Simulation summary

Calculations on the reaction O-Zr(C5H5)(NMe2)2* + H → O-Zr(C5H5)(NMe2)(NMeCH2)* + H2 (hydrogen abstraction by a radical; following O-H* + ZrCp(NMe2)3 → O-Zr(C5H5)(NMe2)2* + HNMe2; the grafted Zr is bonded to one O of the surface) on α-cristobalite SiO2(101) with 4.9 single silanols per nm² (1.63 nm² cell) with RPBE//r2SCAN+rVV10 (remark: not checked against measurements; no other adsorption site was searched) yield a pre-reaction adsorption energy (negative = energetically favorable) of 0.04 eV.

Calculations on fluorine substituting for oxygen in amorphous InGaZnO₄ with a low density of 4.75 g/cm³ (avg. over sites) with DD-PBE0 (remark: a learned potential made the glass; not checked against measurements) yield a reaction energy ΔE for V_O (charge 0) + ½F₂ → filled site (charge +1) with EF at the conduction band minimum (negative if favourable) of -3.65 eV.

With r2SCAN meta-GGA, we obtain for the Zn-C pair (Zn_{Si}–C_{Si}) in c-Si (charge -2, C3v symmetry, local vibrational mode: the only one, 2-fold degenerate) a Δω_harm (¹²C→¹³C at defect C) of -21.6 cm⁻¹.

Calculations on a surface Hf atom (bonded to 6 O, and to N of the adsorbate; 3.2 Å below the adsorbate-free surface's top heavy atom) beside intact adsorbed BuNH2 on a-HfO₂ (6.7 OH/nm²) (0.84 nm⁻² coverage) with r2SCAN+rVV10 (remark: one small patch, and a learned potential made the glass) yield a minimum Hf–O bond length of 2.02 Å, a d_max(Hf–O) of 2.27 Å and a Hf–N bond length to the adsorbate of 2.44 Å.